- AlCoMnTa (F-43m): PET-OMat-S+D3(BJ) (machine-learned potential) formation energy -0.4 eV per atom